{"compound": "CdIn4As4Se", "space_group": "No. 160", "system": "start: HSE06", "method": "G0W0 from HSE06", "least direct gap by G0W0 from HSE06 [eV]": 0.51, "excess of the least direct gap over the band gap by G0W0 from HSE06 [eV]": 0.00}